substrate-free HfO$_2$ film 5 cation layers thick, cut parallel to the (-111) plane of the monoclinic P21/c crystal, pristine surfaces, 2D lattice optimized, areas of the initial as-cut cell by r2SCAN+rVV10 (remark: not checked against measurements; the k-mesh can miss a band edge) => E$_{vac}$ − E$_{VBM}$ averaged over both surfaces 6.89 eV, EA (average of both surfaces) 2.71 eV, calculated energy gap (counting any surface states) 4.18 eV
t-Hf$_{0.5}$Zr$_{0.5}$O$_2$ (101) slab in vacuum (P42/nmc, 3 cation layers), indices based on a 3.6 × 3.6 × 5.2 Å unit cell, layered Hf/Zr ordering, bare surfaces by one-shot HSE06 on r2SCAN+rVV10 orbitals and geometries (remark: this method missed its lab check; it may have no barrier to the lower form; only metastable; the k-mesh can miss a band edge) => IP (bulk VBM, higher-vacuum-level side) 8.38 eV, depth of the bulk valence band maximum below the lower of the two surface vacuum levels 8.34 eV
unsupported 6-cation-layer (001) slab cleaved from ferroelectric o-ZrO$_2$ (Pca21), polarization axis c, -1.5% applied biaxial strain, 1 OH⁻ bound to the positively poled surface and as many H⁺ to the negatively poled one per 26 Å² cell by HSE06 on r2SCAN+rVV10 geometries (remark: this method missed its lab check; sensitive to the arrangement of H; the k-mesh can miss a band edge) => ionisation potential from the bulk valence band maximum at the positively polarised face 7.45 eV, ionization energy from the bulk VBM at the negative polar surface 7.87 eV